First-principles data

La4Al4SeS in C2/m; PBEsol+D3(BJ) (remark: doubtful: it includes the strain energy of another functional's geometry); energy of mixing from La2Al2Se and La2Al2S in the R-3m structure: 2.349 meV/atom
BaMgPt2Si in I-4m2; SCAN; formation energy: -0.90 eV per atom